Calculated properties

Formula, Symmetry, System, Theory, Remark, Defect formation energy [eV]
BiSbSe3, R3m, "neutral Sb vacancy, 35-atom cell, from the pure elements", SevenNet-0+D3(BJ) (machine-learned potential), -, 1.28
orthorhombic SnSi3O8, Cmmm, "neutral missing O atom (v_O) (next to 1 O, 2 Si and 1 Sn), 24-atom cell, from the pure elements", TPSS, doubtful: it includes the strain energy of another functional's geometry, 3.83